DFT results

Q: What does DFT-r2SCAN give for V_O with SH added, near the amorphous Al2O3/amorphous InGaZnO4 interface (0.6 Å into the amorphous Al2O3 from interface 1) (remark: one site in one model; a lower structure may be missing; the passivant doesn't stay bonded at the defect; its depth differs with its charge; not checked against measurements)?
A: The free-radical SH binding energy (positive for binding), total charge +2 unchanged is -0.56 eV.